Calculated properties

the gas-phase protolysis NbF5 + CH3SH → Nb(CH3S)F4 + HF
functional: transition-state theory with Eckart tunneling on PW6B95-D3(BJ)//ωB97X-D3(BJ)
remark: the same calculation in ωB97M-V missed its lab check on rates
log₁₀[k$_{∞}$(100 °C)/(cm³ molec⁻¹ s⁻¹)]: -19.3
log₁₀[k$_{∞}$(200 °C)/(cm³ molec⁻¹ s⁻¹)]: -18.2
log₁₀[k$_{∞}$(300 °C)/(cm³ molec⁻¹ s⁻¹)]: -17.4
log₁₀[k$_{∞}$(400 °C)/(cm³ molec⁻¹ s⁻¹)]: -16.8

gas-phase SiH$_{2}$Cl$_{2}$ activation by Pt(CH$_{3}$)$_{2}$(CO)$_{2}$ through oxidative addition to yield Pt(SiH$_{2}$Cl)(CH$_{3}$)$_{2}$Cl(CO)$_{2}$
functional: transition-state theory with Eckart tunneling on r2SCAN-D4//ωB97X-D3(BJ)
remark: the same calculation in ωB97M-V missed its lab check on rates; part of the path wasn't followed, so the barrier may be higher; may be far slower at low pressure
log₁₀[k$_{∞}$(100 °C)/(cm³ molec⁻¹ s⁻¹)]: -36.6
log₁₀[k$_{∞}$(200 °C)/(cm³ molec⁻¹ s⁻¹)]: -32.1
log₁₀[k$_{∞}$(300 °C)/(cm³ molec⁻¹ s⁻¹)]: -29.2
log₁₀[k$_{∞}$(400 °C)/(cm³ molec⁻¹ s⁻¹)]: -27.1

gas-phase ligand exchange Mo((CH3)3CN)2(N(CH3)2)2 + SiH2Cl2 → MoH((CH3)3CN)2(N(CH3)2) + SiHCl2N(CH3)2
functional: transition-state theory with Eckart tunneling on PBE0-D3(BJ)//ωB97X-D3(BJ)
remark: not checked against measurements; overstated, as the saddle lies below the reactants
log₁₀[k$_{∞}$(100 °C)/(cm³ molec⁻¹ s⁻¹)]: -16.2
log₁₀[k$_{∞}$(200 °C)/(cm³ molec⁻¹ s⁻¹)]: -16.5
log₁₀[k$_{∞}$(300 °C)/(cm³ molec⁻¹ s⁻¹)]: -16.6
log₁₀[k$_{∞}$(400 °C)/(cm³ molec⁻¹ s⁻¹)]: -16.7

Ti(CH$_{3}$)Cl$_{3}$ + SiCl$_{2}$ → Ti(SiCl$_{2}$CH$_{3}$)Cl$_{3}$ (insertion, gas phase)
functional: transition-state theory with Eckart tunneling on r2SCAN-D4//ωB97X-D3(BJ)
remark: the same calculation in ωB97M-V missed its lab check on rates; may be far slower at low pressure
log₁₀[k$_{∞}$(100 °C)/(cm³ molec⁻¹ s⁻¹)]: -14.5
log₁₀[k$_{∞}$(200 °C)/(cm³ molec⁻¹ s⁻¹)]: -14.5
log₁₀[k$_{∞}$(300 °C)/(cm³ molec⁻¹ s⁻¹)]: -14.5
log₁₀[k$_{∞}$(400 °C)/(cm³ molec⁻¹ s⁻¹)]: -14.5

gas-phase reaction MoCl$_{2}$I$_{2}$ + HI → MoClI$_{3}$ + HCl
functional: transition-state theory with Eckart tunneling on PW6B95-D3(BJ)//ωB97X-D3(BJ)
remark: the same calculation in ωB97M-V missed its lab check on rates; part of the path wasn't followed, so the barrier may be higher
log₁₀[k$_{∞}$(100 °C)/(cm³ molec⁻¹ s⁻¹)]: -19.1
log₁₀[k$_{∞}$(200 °C)/(cm³ molec⁻¹ s⁻¹)]: -17.9
log₁₀[k$_{∞}$(300 °C)/(cm³ molec⁻¹ s⁻¹)]: -17.1
log₁₀[k$_{∞}$(400 °C)/(cm³ molec⁻¹ s⁻¹)]: -16.5

gas-phase ligand exchange Ru(acac)3 + BH3 → RuH(acac)2 + BH2OC(CH3)(CHC(CH3)(O)), acac: acetylacetonate
functional: transition-state theory with Eckart tunneling on PW6B95-D3(BJ)//ωB97X-D3(BJ)
remark: not checked against measurements; overstated, as the saddle lies below the reactants
log₁₀[k$_{∞}$(100 °C)/(cm³ molec⁻¹ s⁻¹)]: -10.7
log₁₀[k$_{∞}$(200 °C)/(cm³ molec⁻¹ s⁻¹)]: -11.5
log₁₀[k$_{∞}$(300 °C)/(cm³ molec⁻¹ s⁻¹)]: -12.0
log₁₀[k$_{∞}$(400 °C)/(cm³ molec⁻¹ s⁻¹)]: -12.3

gas-phase silylation TaH3Cp2 + Si2H6 → TaH2(SiH3)Cp2 + SiH4
functional: transition-state theory with Eckart tunneling on PW6B95-D3(BJ)//ωB97X-D3(BJ)
remark: not checked against measurements
log₁₀[k$_{∞}$(100 °C)/(cm³ molec⁻¹ s⁻¹)]: -37.1
log₁₀[k$_{∞}$(200 °C)/(cm³ molec⁻¹ s⁻¹)]: -32.4
log₁₀[k$_{∞}$(300 °C)/(cm³ molec⁻¹ s⁻¹)]: -29.3
log₁₀[k$_{∞}$(400 °C)/(cm³ molec⁻¹ s⁻¹)]: -27.1

gas-phase reaction Hf(CH3)2Cp2 + HOSiH2OSiH2OH → Hf(OSiH2OSiH2OH)(CH3)2Cp + CpH, path: direct proton transfer from the second OH; second reactant: a molecular model of a pair of neighbouring silanols; surface modeled: silica
functional: transition-state theory with Eckart tunneling on PW6B95-D3(BJ)//ωB97X-D3(BJ)
remark: not checked against measurements; part of the path wasn't followed, so the barrier may be higher
log₁₀[k$_{∞}$(100 °C)/(cm³ molec⁻¹ s⁻¹)]: -24.0
log₁₀[k$_{∞}$(200 °C)/(cm³ molec⁻¹ s⁻¹)]: -22.7
log₁₀[k$_{∞}$(300 °C)/(cm³ molec⁻¹ s⁻¹)]: -21.8
log₁₀[k$_{∞}$(400 °C)/(cm³ molec⁻¹ s⁻¹)]: -21.1

gas-phase reaction B(CH$_{3}$)$_{2}$(NH$_{2}$) + NH$_{3}$ → B(CH$_{3}$)(NH$_{2}$)$_{2}$ + CH$_{4}$
functional: transition-state theory with Eckart tunneling on PW6B95-D3(BJ)//ωB97X-D3(BJ)
remark: the same calculation in ωB97M-V missed its lab check on rates
log₁₀[k$_{∞}$(100 °C)/(cm³ molec⁻¹ s⁻¹)]: -36.8
log₁₀[k$_{∞}$(200 °C)/(cm³ molec⁻¹ s⁻¹)]: -32.0
log₁₀[k$_{∞}$(300 °C)/(cm³ molec⁻¹ s⁻¹)]: -28.7
log₁₀[k$_{∞}$(400 °C)/(cm³ molec⁻¹ s⁻¹)]: -26.3

gas-phase reaction WF$_{6}$ + PH$_{3}$ → W(PH$_{2}$)F$_{5}$ + HF
functional: transition-state theory with Eckart tunneling on CCSD(T)//ωB97X-D3(BJ)
remark: the same calculation in ωB97M-V missed its lab check on rates; its basis overbinds saddles with such heavy atoms, so the barrier is probably too low
log₁₀[k$_{∞}$(100 °C)/(cm³ molec⁻¹ s⁻¹)]: -37.2
log₁₀[k$_{∞}$(200 °C)/(cm³ molec⁻¹ s⁻¹)]: -32.1
log₁₀[k$_{∞}$(300 °C)/(cm³ molec⁻¹ s⁻¹)]: -28.7
log₁₀[k$_{∞}$(400 °C)/(cm³ molec⁻¹ s⁻¹)]: -26.3

gas-phase addition Mo((CH3)3CN)2Cl2 + SiH2Cl2 → Mo(SiH2ClNC(CH3)3)((CH3)3CN)Cl3
functional: transition-state theory with Eckart tunneling on PBE0-D3(BJ)//ωB97X-D3(BJ)
remark: not checked against measurements; part of the path wasn't followed, so the barrier may be higher; may be far slower at low pressure
log₁₀[k$_{∞}$(100 °C)/(cm³ molec⁻¹ s⁻¹)]: -25.1
log₁₀[k$_{∞}$(200 °C)/(cm³ molec⁻¹ s⁻¹)]: -23.3
log₁₀[k$_{∞}$(300 °C)/(cm³ molec⁻¹ s⁻¹)]: -22.1
log₁₀[k$_{∞}$(400 °C)/(cm³ molec⁻¹ s⁻¹)]: -21.2

the gas-phase abstraction Co(acac)2 + O → Co(CH3C(O)CHC(CH2)O)(acac) + OH, acac: acetylacetonate
functional: transition-state theory with Eckart tunneling on ωB97M-V//ωB97X-D3(BJ)
remark: not checked against measurements; the pair may be trapped as a complex
log10 of the rate constant in cm³ molecule⁻¹ s⁻¹ (100 °C, sextet path, high-pressure limit): -15.2
log10 of the rate constant in cm³ molecule⁻¹ s⁻¹ (200 °C, sextet path, high-pressure limit): -14.7
log10 of the rate constant in cm³ molecule⁻¹ s⁻¹ (300 °C, sextet path, high-pressure limit): -14.3
log10 of the rate constant in cm³ molecule⁻¹ s⁻¹ (400 °C, sextet path, high-pressure limit): -14.0

gas-phase ligand exchange Ru(MeCp)2 + AlCl3 → Ru(MeCp)Cl + Al(MeCp)Cl2
functional: transition-state theory with Eckart tunneling on PW6B95-D3(BJ)//ωB97X-D3(BJ)
remark: not checked against measurements; in ωB97M-V at 300 °C it's limited by the products' separation, so only an upper bound
log₁₀[k$_{∞}$(100 °C)/(cm³ molec⁻¹ s⁻¹)]: -39.4
log₁₀[k$_{∞}$(200 °C)/(cm³ molec⁻¹ s⁻¹)]: -32.7
log₁₀[k$_{∞}$(300 °C)/(cm³ molec⁻¹ s⁻¹)]: -28.2
log₁₀[k$_{∞}$(400 °C)/(cm³ molec⁻¹ s⁻¹)]: -25.2

the gas-phase protolysis Al(CH3)3 + (CH3)2NNH2 → Al(CH3N(CH3)NH)(CH3)2 + CH4
functional: transition-state theory with Eckart tunneling on PW6B95-D3(BJ)//ωB97X-D3(BJ)
remark: the same calculation in ωB97M-V missed its lab check on rates
log₁₀[k$_{∞}$(100 °C)/(cm³ molec⁻¹ s⁻¹)]: -16.9
log₁₀[k$_{∞}$(200 °C)/(cm³ molec⁻¹ s⁻¹)]: -16.5
log₁₀[k$_{∞}$(300 °C)/(cm³ molec⁻¹ s⁻¹)]: -16.3
log₁₀[k$_{∞}$(400 °C)/(cm³ molec⁻¹ s⁻¹)]: -16.0

abstraction reaction WOF$_{4}$ + SiCl$_{3}$ → WOF$_{3}$ + SiCl$_{3}$F in the gas phase
functional: transition-state theory with Eckart tunneling on PW6B95-D3(BJ)//ωB97X-D3(BJ)
remark: not checked against measurements; strong spin-orbit coupling is left out
log₁₀[k$_{∞}$(100 °C)/(cm³ molec⁻¹ s⁻¹)]: -16.6
log₁₀[k$_{∞}$(200 °C)/(cm³ molec⁻¹ s⁻¹)]: -16.2
log₁₀[k$_{∞}$(300 °C)/(cm³ molec⁻¹ s⁻¹)]: -15.9
log₁₀[k$_{∞}$(400 °C)/(cm³ molec⁻¹ s⁻¹)]: -15.7

gas-phase addition MoO$_{2}$(C5H7O2)2 + SiH$_{4}$ → Mo(SiH$_{3}$O)(C5H7O2)2(OH), acac: acetylacetonate
functional: transition-state theory with Eckart tunneling on PW6B95-D3(BJ)//ωB97X-D3(BJ) (ωB97X-V for some structures)
remark: not checked against measurements; needs a change of spin, so may be far slower; may be far slower at low pressure; a path in another spin may be far faster
log10 of the high-pressure rate constant k$_{∞}$ (cm³ molecule⁻¹ s⁻¹) on the singlet potential energy surface at T = 100 °C: -30.3
log10 of the high-pressure rate constant k$_{∞}$ (cm³ molecule⁻¹ s⁻¹) on the singlet potential energy surface at T = 200 °C: -26.9
log10 of the high-pressure rate constant k$_{∞}$ (cm³ molecule⁻¹ s⁻¹) on the singlet potential energy surface at T = 300 °C: -24.7
log10 of the high-pressure rate constant k$_{∞}$ (cm³ molecule⁻¹ s⁻¹) on the singlet potential energy surface at T = 400 °C: -23.0